| Crystal | Symmetry | Case | Method | Electron affinity [eV] |
|---|---|---|---|---|
| CdI2 | R-3m | sheet, 2 layers | HSE06+D3 | 3.60 |
| SrSbO2Cl(010) | No. 11 | 8.3 Å thick layer | r²SCAN | 2.08 |
| Tl2CdGeS4 | I-42m | (100) surface, 11.5 Å film | MGGAC | 4.85 |
| PdZnF6 | R-3 | (11-20) surface, 10.0 Å film | WC | 7.69 |